DFT results

[SbF3(OH)]⁻(aq) (seesaw, singlet) was studied in B3LYP-D4/C-PCM with 12 explicit outer waters, where its mean bond length from Sb to F equals 2.091 Å, its mean bond length from Sb to hydroxide equals 2.005 Å, its number of hydrogen bonds donated to the outer waters equals 1 and its number of hydrogen bonds accepted from the outer waters equals 5.
aqueous [SbF3(OH)2]²⁻ (square pyramidal, singlet) was studied in B3LYP-D4/C-PCM with 12 explicit outer waters, where its mean bond length from Sb to F equals 2.371 Å, its mean bond length from Sb to hydroxide equals 2.040 Å, its number of hydrogen bonds donated to the outer waters equals 2 and its number of hydrogen bonds accepted from the outer waters equals 11.